First-principles data

PBEsol predicts that La2Ru2SnSi (P4mm) has a DOS within ~0.4 eV of EF of 0.727 states/eV per atom, an arithmetic mean of the Voigt and Reuss shear moduli of 34.03 GPa, an isotropic Young's modulus in the Voigt–Reuss–Hill (VRH) scheme of 88.98 GPa, an elastic stiffness c11 of 157.5 GPa, an elastic stiffness c12 of 71.81 GPa and an elastic stiffness c13 of 40.91 GPa.